linear response in r2SCAN run on Sc2Mg3Ti2B12N [R3m, No. 160] finished: electron-phonon mass enhancement parameter λ = 0.42
r2SCAN+U run on Cs3NiO3 [Pbca, No. 61] (remark: the magnetic order is undecided) finished: net magnetic moment μ = 0.00 μB per atom
r²SCAN run on BaNb2O6 [R3m, No. 160] (remark: without LO-TO splitting) finished: top zone-centre optical mode = 902 cm^-1
r2SCAN+U run on NaCuO2 [Cmcm, No. 63] finished: ρ = 4.32 g cm⁻³, signed distance to the hull of all other phases (positive above) = 18 meV per atom